First-principles data

| Crystal | Symmetry | Theory | b-axis electron effective mass [mₑ] | Electron effective mass along a direction 15° from [100] [mₑ] | Electron effective mass along a direction 15° from the reciprocal axis c* [mₑ] |
|---|---|---|---|---|---|
| CsBa2Br5 | P21/c | r2SCAN+rVV10 | 0.69 | 0.76 | 0.81 |